Computed values

We ran binary-encounter-Bethe (BEB) theory on G0W0 levels//ωB97X-D3(BJ) on gaseous CF2 (name: difluorocarbene) (remark: not checked against measurements) and found that its electron energy at the peak of the ionization cross section is 112 eV.

When gaseous GaMe3(OMe2) (name: (dimethyl ether)trimethylgallium) is calculated with binary-encounter-Bethe (BEB) theory on G0W0 levels//ωB97X-D3(BJ) (remark: not checked against measurements), the electron energy at the peak of the ionization cross section is 75 eV.

When gaseous Si(nPr)(OMe)2 (name: dimethoxo(propyl)silicon) is calculated with binary-encounter-Bethe (BEB) theory on G0W0 levels//ωB97X-D3(BJ) (remark: not checked against measurements), the electron energy at the peak of the ionization cross section is 76 eV.

We ran binary-encounter-Bethe (BEB) theory on G0W0 levels//ωB97X-D3(BJ) on gaseous PCl2(OEt) (name: dichloro(ethoxy)phosphine) (remark: not checked against measurements) and found that its electron energy at the peak of the ionization cross section is 73 eV.

When gaseous Zn(NEt2) (name: (diethylamido)zinc) is calculated with binary-encounter-Bethe (BEB) theory on G0W0 levels//ωB97X-D3(BJ) (remark: not checked against measurements), the electron energy at the peak of the ionization cross section is 76 eV.

We ran binary-encounter-Bethe (BEB) theory on G0W0 levels//ωB97X-D3(BJ) on gaseous Sn(NHMe)4 (name: tetrakis(methylamido)tin) (remark: not checked against measurements) and found that its electron energy at the peak of the ionization cross section is 72 eV.

When gaseous GaMe2(NEt2) (name: (diethylamido)dimethylgallium) is calculated with binary-encounter-Bethe (BEB) theory on G0W0 levels//ωB97X-D3(BJ) (remark: not checked against measurements), the electron energy at the peak of the ionization cross section is 73 eV.

We ran binary-encounter-Bethe (BEB) theory on G0W0 levels//ωB97X-D3(BJ) on gaseous GaMe2(Me-amd) (name: (N,N'-dimethylacetamidinato)dimethylgallium) (remark: not checked against measurements) and found that its electron energy at the peak of the ionization cross section is 74 eV.

When gaseous Al(O2CH)2 (name: bis(formato)aluminium) is calculated with binary-encounter-Bethe (BEB) theory on G0W0 levels//ωB97X-D3(BJ) (remark: not checked against measurements), the electron energy at the peak of the ionization cross section is 88 eV.

When gaseous GeHCl2 (name: dichlorogermyl radical) is calculated with binary-encounter-Bethe (BEB) theory on G0W0 levels//ωB97X-D3(BJ) (remark: not checked against measurements), the electron energy at the peak of the ionization cross section is 64 eV.

When gaseous AlI3 (name: aluminium triiodide) is calculated with binary-encounter-Bethe (BEB) theory on G0W0 levels//ωB97X-D3(BJ) (remark: not checked against measurements), the electron energy at the peak of the ionization cross section is 52 eV.

When gaseous CHF2CHF2 (name: 1,1,2,2-tetrafluoroethane) is calculated with binary-encounter-Bethe (BEB) theory on G0W0 levels//ωB97X-D3(BJ) (remark: not checked against measurements), the electron energy at the peak of the ionization cross section is 112 eV.

We ran binary-encounter-Bethe (BEB) theory on G0W0 levels//ωB97X-D3(BJ) on gaseous As(NMe2)3 (name: tris(dimethylamino)arsine) (remark: not checked against measurements) and found that its electron energy at the peak of the ionization cross section is 72 eV.

We ran binary-encounter-Bethe (BEB) theory on G0W0 levels//ωB97X-D3(BJ) on gaseous P(O)H (name: hydridooxophosphorus) (remark: not checked against measurements) and found that its electron energy at the peak of the ionization cross section is 77 eV.

We ran binary-encounter-Bethe (BEB) theory on G0W0 levels//ωB97X-D3(BJ) on gaseous Sn(tBu)(NMe2) (name: (tert-butyl)(dimethylamido)tin) (remark: not checked against measurements) and found that its electron energy at the peak of the ionization cross section is 68 eV.

When gaseous SiClI (name: chloroiodosilylene) is calculated with binary-encounter-Bethe (BEB) theory on G0W0 levels//ωB97X-D3(BJ) (remark: not checked against measurements), the electron energy at the peak of the ionization cross section is 56 eV.

When gaseous BMeF2 (name: difluoro(methyl)borane) is calculated with binary-encounter-Bethe (BEB) theory on G0W0 levels//ωB97X-D3(BJ) (remark: not checked against measurements), the electron energy at the peak of the ionization cross section is 98 eV.

When gaseous AsMe3 (name: trimethylarsine) is calculated with binary-encounter-Bethe (BEB) theory on G0W0 levels//ωB97X-D3(BJ) (remark: not checked against measurements), the electron energy at the peak of the ionization cross section is 66 eV.

When gaseous Zn(NiPr2) (name: (diisopropylamido)zinc) is calculated with binary-encounter-Bethe (BEB) theory on G0W0 levels//ωB97X-D3(BJ) (remark: not checked against measurements), the electron energy at the peak of the ionization cross section is 76 eV.

We ran binary-encounter-Bethe (BEB) theory on Hartree-Fock orbitals with an ωB97M-V threshold on gaseous AsMe2(OiPr) (name: isopropoxydimethylarsine) (remark: not checked against measurements) and found that its electron energy at the peak of the ionization cross section is 74 eV.

We ran binary-encounter-Bethe (BEB) theory on G0W0 levels//ωB97X-D3(BJ) on gaseous H2O (name: water) (remark: not checked against measurements) and found that its electron energy at the peak of the ionization cross section is 94 eV.